[r²SCAN] Ti4MnGa3 in I4/mcm: D_calc = 5.94 g cm⁻³, decomposition energy (negative if stable) = -31 meV atom⁻¹, E_coh per atom = 4.30 eV atom⁻¹, D(EF) = 0.46 per eV per atom
[r²SCAN] Zr2AgIn in I4/mmm: D_calc = 7.99 g cm⁻³, decomposition energy (negative if stable) = 50 meV atom⁻¹, E_coh per atom = 4.38 eV atom⁻¹, D(EF) = 0.66 per eV per atom
[r2SCAN+rVV10] SiAs2S5 in C2: D_calc = 2.45 g cm⁻³, decomposition energy (negative if stable) = 55 meV atom⁻¹, E_coh per atom = 3.62 eV atom⁻¹
[PBE] PrRu2Zn2B in P4/mmm: D_calc = 8.20 g cm⁻³, decomposition energy (negative if stable) = -17 meV atom⁻¹, D(EF) = 0.53 per eV per atom
[r2SCAN+rVV10] Cs2K4SbP in P4/mmm: D_calc = 3.33 g cm⁻³, decomposition energy (negative if stable) = 10 meV atom⁻¹, E_coh per atom = 1.92 eV atom⁻¹
[r²SCAN] Ca2Zr2Co3Si3 in P4/nmm: D_calc = 4.59 g cm⁻³, decomposition energy (negative if stable) = 62 meV atom⁻¹, E_coh per atom = 4.97 eV atom⁻¹, D(EF) = 0.70 per eV per atom
[r2SCAN+U] SrMnO2 in P21/m: D_calc = 5.11 g cm⁻³
[r2SCAN+U] potassium tetrachlorochromate(II) in P4/mmm: D_calc = 2.15 g cm⁻³, decomposition energy (negative if stable) = 11 meV atom⁻¹
[r2SCAN+U] Ba2CrO4 in Pnma: D_calc = 5.47 g cm⁻³, decomposition energy (negative if stable) = -24 meV atom⁻¹
[PBE] NaInTe2 in I4/mcm: D_calc = 5.06 g cm⁻³, decomposition energy (negative if stable) = 16 meV atom⁻¹, E_coh per atom = 2.64 eV atom⁻¹
[r²SCAN] magnesium hexafluorotitanate in R-3: D_calc = 2.93 g cm⁻³, decomposition energy (negative if stable) = -63 meV atom⁻¹, E_coh per atom = 5.22 eV atom⁻¹
[r²SCAN] CoFe3O6 in R-3: D_calc = 5.56 g cm⁻³, decomposition energy (negative if stable) = 31 meV atom⁻¹, E_coh per atom = 5.14 eV atom⁻¹
[r2SCAN+rVV10] HgTi4WF4 in Cm: D_calc = 7.47 g cm⁻³, decomposition energy (negative if stable) = 91 meV atom⁻¹, E_coh per atom = 5.17 eV atom⁻¹, D(EF) = 0.47 per eV per atom
[PBE] Cs3LiSn4 in Pmmn: D_calc = 3.99 g cm⁻³, E_coh per atom = 2.39 eV atom⁻¹
[r²SCAN] Li2MnN2 in P-3m1: D_calc = 3.91 g cm⁻³, decomposition energy (negative if stable) = -9 meV atom⁻¹
[r2SCAN+rVV10] LiNdSe2 in P3m1: D_calc = 4.76 g cm⁻³, decomposition energy (negative if stable) = 35 meV atom⁻¹